First-principles data

compound & space group & case & method & mean O 1s core-level binding energy from core-hole calculations [eV] & maximum O 1s BE difference between sites [eV] \\
\hline
Ba4V2O8Te & C2/m & element: O & r2SCAN, with a core hole & 529.95 & 0.28 \\
HfSiO4 & I41/amd & element: O & r2SCAN, with a core hole & 528.65 & 0.00 \\
Re$_{2}$Ca$_{2}$LiCsO$_{10}$ & P4/nmm & element: O & r2SCAN, with a core hole & 528.91 & 1.24 \\